Simulation summary

compound; symmetry; theory; remark; energy of mixing ΔE_mix (reference states: Sc2Zn3Si and Sc2Zn3Ge, both in space group Fmmm) [meV per atom]
orthorhombic Sc4Zn6SiGe; #42; DFT (PBEsol); doubtful: the cell and its end members may not have kept one structure; 0.015